First-principles data

- Rb2AuCl (R-3m): r²SCAN+D3(BJ) conduction-band effective mass 0.44 m_0
- Y₃LuW₄N₁₂ (C2, No. 5): r²SCAN (remark: doubtful) conduction-band effective mass 1.04 m_0
- Rb₂PdH₄ (I4/mmm, No. 139): HISS conduction-band effective mass 0.87 m_0
- FrNa2Li3P2 (R-3m): PBEsol conduction-band effective mass 0.15 m_0
- CaHOAt (C2/m, No. 12): LAK conduction-band effective mass 0.25 m_0
- RbAgI2 (I-4m2): TM conduction-band effective mass 0.27 m_0
- SnGeS2Se2 (P21/m), sheet, 2 layers: EV93 (remark: doubtful) conduction-band effective mass 0.35 m_0
- Ba₂SiO₂S₂ (P2₁/m, No. 11): PBEsol conduction-band effective mass 0.68 m_0
- Mg₃S₂Te (Cm, No. 8): PBEsol conduction-band effective mass 0.23 m_0
- Hg₂TeO₄ (P2/c, No. 13): mBJ conduction-band effective mass 0.31 m_0
- AlPS₄ (C2/m, No. 12), two-dimensional crystal, 3 ML: BLYP+D3 conduction-band effective mass 0.45 m_0
- Be2Si2As3P (Pm): HSE06 (remark: doubtful) conduction-band effective mass 0.31 m_0